{"formula": "monoclinic Cu2Si", "sg": "Cm", "xc": "r²SCAN", "Drude plasma energy ħΩ_p [eV]": 5.70, "r.m.s. Fermi speed [×10⁵ m/s]": 7.81, "electrical resistivity times electron MFP [×10⁻¹⁶ Ω m²]": 13.0, "ωp,min [eV]": 5.60, "max. plasma freq. [eV]": 5.89, "ρ × λ (best axis) [×10⁻¹⁶ Ω m²]": 12.5}
{"formula": "GaAlTe2", "sg": "P-6m2", "xc": "r2SCAN+rVV10", "dE_g/dP [meV/GPa]": -228, "calculated volume deformation potential of the band gap aV [eV]": 4.99, "calculated logarithmic volume derivative of the minimum direct bandgap [eV]": 0.64, "inverse volume compressibility [GPa]": 21.9}
{"formula": "orthorhombic Pd4YAs2", "sg": "Cmmm", "xc": "r²SCAN", "worst-axis ρ0λ [×10⁻¹⁶ Ω m²]": 17.4}
{"formula": "tetragonal AuPt3Sr2Si4", "sg": "P-4m2", "xc": "r²SCAN", "modulus of elasticity in shear [GPa]": 48.8, "modulus of elasticity in tension [GPa]": 129, "ν": 0.32, "mass per unit volume [g cm⁻³]": 9.51, "inverse volume compressibility [GPa]": 122, "universal anisotropic index": 0.56}
{"formula": "tetragonal NiNbGe2", "sg": "P4/nmm", "xc": "r²SCAN", "d ln M/d ln V": 0.61, "inverse volume compressibility [GPa]": 163}
{"formula": "monoclinic BaPt2GeBi", "sg": "P2_1/m", "xc": "r²SCAN", "CIELAB lightness L*": 77, "CIELAB red-green coordinate a*": -6, "CIELAB b*": 12, "chroma C*": 13}
{"formula": "monoclinic InB3O6", "sg": "C2", "xc": "r²SCAN", "conduction-band density-of-states effective mass [m₀]": 0.61, "effective density of states at the conduction band edge at 300 K [cm^-3]": 1.2e+19, "energy separation between the two lowest conduction bands [eV]": 3.38, "effective mass of holes [m₀]": 3.1, "hole DOS mass mdh [m₀]": 3.1, "Nv at 300 K [cm^-3]": 1.4e+20}
{"formula": "monoclinic Zn2RuLa4", "sg": "C2/m", "xc": "r²SCAN", "unscreened Drude plasma frequency ħω_p [eV]": 2.89, "minimum Drude plasma frequency over polarization directions [eV]": 2.74, "first (lowest) plasmon energy [eV]": 11.22, "LSPR quality factor −ε′/ε″ (λ = 633 nm)": 0.30, "solar absorptance αs (opaque) [%]": 38, "daylight transmittance of a 10 nm film [%]": 25}
{"formula": "hexagonal Tl3PO3S", "sg": "P6_3", "xc": "r2SCAN+rVV10", "hole effective mass in the ab plane [m₀]": 1.5, "c-axis hole effective mass [m₀]": 1.6}
{"formula": "C4H6N2O", "sg": "C2/c", "xc": "r2SCAN+rVV10", "distance to the convex hull [meV atom⁻¹]": 193, "cohesive energy (E_coh) [eV per atom]": 4.64, "mass per unit volume [g cm⁻³]": 1.44}
{"formula": "BaLaPd4Sn2", "sg": "P-6m2", "xc": "r²SCAN", "average Bader charge of Ba [e]": 1.29, "average Bader charge of La [e]": 1.63, "average Bader charge of Pd [e]": -0.77, "average Bader charge of Sn [e]": 0.07}
{"formula": "orthorhombic Ga2ScCa", "sg": "Amm2", "xc": "r²SCAN", "imaginary part of the interband dielectric function at 3 eV": 9.4, "imaginary part of the interband dielectric function at 5 eV": 8.7}